Simulation summary

According to DFT-r2SCAN, monoclinic double perovskite Sr2YNbO6 has an area of the smallest interface cell matching the GaN(0001) substrate to within 2% of 114 Å² and an in-plane strain for the best simple epitaxial match to (0001)-oriented GaN of 8.2 %.

At the DFT-r2SCAN level, monoclinic Ti6N5 (titanium nitride) [C2/m] shows an area of the smallest interface cell matching the GaN(0001) substrate to within 2% of 167 Å² and an in-plane strain for the best simple epitaxial match to (0001)-oriented GaN of 6.5 %.